BaLaNi2P2 (P-3m1) by DFT-HSE06 → volume 20 Å³/atom
rubidium calcium magnesium antimonide Rb₂CaMgSb₂ (P4̄m2) by DFT-r2SCAN → volume 38 Å³/atom
intermetallic Mg₅InGa (P4/mmm) by DFT-HSE06 (remark: doubtful: it includes the strain energy of another functional's geometry) → formation energy -0.1 eV/atom
Cs₂Al₂P₂S (C2/m), +1% (001) biaxial strain by DFT-HSE06 → volume 28 Å³/atom
intermetallic TiRu₃ (Pm3̄m) by DFT (LDA) → density of states within about 0.2 eV of the Fermi level 1.190 states/eV per atom, mean Fermi velocity 4.263 10⁵ m/s
SnSe₂ (tin diselenide) (I4̄2d) by AM05 (remark: without LO-TO splitting) → highest zone-center phonon frequency 240 cm-1
Rb2CaThS4 (P2/m) by r2SCAN+rVV10 → mean electron effective mass 0.74 m_e
vanadium niobium tantalum carbide VNb₂TaC₄ (Pmm2) by PET-OMat-S (machine-learned potential) (remark: without LO-TO splitting) → highest zone-center phonon frequency 692 cm-1